DFT results

Formula & Symmetry & Case & Theory & Remark & Result \\
\hline
Heusler MgNi2In & Fm-3m & -1.5% biaxial strain in the (001) plane & DFT (r2SCAN) & doubtful: it includes the strain energy of another functional's geometry & E$_{strain}$ -0.604 meV per atom \\
RuCo4Cu & C2/m & +2.4% uniaxial strain along [100], other dimensions held & DFT-PBE & doubtful & E$_{strain}$ 7.084 meV per atom \\
MoTe2 & - & sheet, +3% uniaxial strain in its plane, at right angles to a shortest lattice vector & DFT (LDA) & - & E$_{strain}$ 8.324 meV per atom; 2D uniaxial stress σ (positive in tension) 2.491 N/m \\
W$_3$MoS$_2$Se$_6$ & No. 156 & -3% uniaxial strain along [1-100], other dimensions held & PET-OMAD-S+D3(BJ) (machine-learned potential) & - & E$_{strain}$ 12.02 meV per atom; uniaxial stress σ (positive in tension) -7.259 GPa \\